Calculated properties

InPd₂Th₂ in P4/mbm / r²SCAN / E_f: -0.84 eV/atom